DFT results

formula  symmetry  case  theory  remark  result
Au2Cu2AgCo3  R3m  -  DFT-PBEsol  -  density 12.58 g/cm³; mean distance to the nearest neighbour 2.484 Å; lattice constant a 4.220 Å; lattice constant c 20.69 Å; mean distance from the Co site to its first shell of neighbours 2.701 Å
Cd5S4Se  I4/m  -  DFT-r2SCAN  -  calculated smallest direct gap 0.858 eV
Sn2Ge3SSe4  R3m  +2.4% biaxial strain in the (10-10) plane  DFT-PBEsol  -  energy relative to the unstrained cell 6.146 meV/atom; mean in-plane stress, positive in tension 1.764 GPa
Al2PAs  P1  -  mBJ  -  hole mass (harmonic mean over directions) 0.362 m_e
C4H3N3  Pc  +1.5% uniaxial strain along [001]  HSE06+D3  -  electron effective mass 2.74 m_e
WTa2VC3  R3m  -  DFT-r2SCAN  -  formation energy -0.48 eV/atom
NbLaSr2O6  C2/m  -  r²SCAN0  -  calculated band gap 5.80 eV
Sn3Ti5  P6_3/mcm  -  DFT-HSE06  doubtful: it includes the strain energy of another functional's geometry  formation energy -0.40 eV/atom
K6AsBi  P-6m2  +1% biaxial strain in the (10-10) plane, other dimensions held  DFT-PBEsol  doubtful: the gap is so narrow that the bands may be crossed or inverted  calculated band gap 0.03 eV
GaTlCa2N2  P4mm  -  DFT-r2SCAN  -  formation energy -0.68 eV/atom
Cu6Co  C2/m  -  EAM (force field)  -  bulk modulus 133 GPa
Ni3Co7Fe2  Cm  -  SevenNet-0 (machine-learned potential)  -  volume 11.0 Å³/atom
Hg2Cd3Se3TeS  Cm  -  DFT-HSE06  -  mean distance from the Hg site to its 4 nearest neighbours 2.668 Å
CuHfSiP  P4/nmm  -  DFT-PBEsol  -  volume 14.6 Å³/atom
MgC2  P4_2/mnm  +1.5% biaxial strain in the (110) plane  DFT-PBEsol  -  energy relative to the unstrained cell 3.336 meV/atom; mean in-plane stress, positive in tension 2.804 GPa
Na2LiPSe4  I-4  -  TASK  -  calculated smallest direct gap 2.580 eV
MgGeO3  Pbca  -2.25% biaxial strain in the (001) plane  DFT-PBEsol  -  electron effective mass 0.37 m_e
KH3Cu2S2O10  C2/m  -  DFT-r2SCAN  -  volume 10.5 Å³/atom
Mo3HfSe2Te6  P3m1  -  rev-vdW-DF2  -  volume 25.1 Å³/atom
CH3SiNO  Pnma  on the lattice of CH3GeNO  HSE06+D3(BJ)  -  calculated band gap 7.12 eV
Zn2Rh3  R-3m  -  DFT-PBEsol  -  density of states within about 0.2 eV of the Fermi level 1.009 states/eV per atom
NbKO3  P4mm  +1.8% shear strain between [110] and [001]  MACE-MPA-0+D3(BJ) (machine-learned potential)  -  energy relative to the unstrained cell 0.360 meV/atom; shear stress 1.210 GPa
C12H12Cl4N2Pt  P-1  -  rev-vdW-DF2  -  calculated band gap 0.85 eV
Y2SeO6  I-42m  -  rMS-RPBEl  -  electron effective mass 0.80 m_e
Au2GeSe3  Cmc2_1  -  DFT-PBEsol  -  hole mass (harmonic mean over directions) 0.677 m_e; energy relative to the Cc structure 19.82 meV/atom
MnPt7  Cmmm  -  DFT-PBEsol  -  density of states within about 0.2 eV of the Fermi level 1.218 states/eV per atom; spin polarisation near the Fermi level 21.74 %; largest spin moment on one atom 3.619 μB
Ag3Rb2CsAs2  R-3m  -  DFT-r2SCAN  -  electron effective mass 0.32 m_e
Bi2O2Te  I4/mmm  +3% shear strain between [100] and [001]  DFT-r2SCAN  -  energy relative to the unstrained cell 1.346 meV/atom; shear stress 0.726 GPa
C4H6  C2/m  -2.25% biaxial strain in the (001) plane  rVV10  -  calculated band gap 4.42 eV
CuPTe3  Cmc2_1  -  DFT-HSE06  -  formation energy 0.11 eV/atom
Ni2PtCo3FeMn  P2/m  +3.6% biaxial strain in the (001) plane  DFT-PBEsol  -  magnetic moment 1.53 μB/atom
AuSn3Nb8C4  Imm2  -  DFT (LDA)  -  density of states within about 0.4 eV of the Fermi level 0.508 states/eV per atom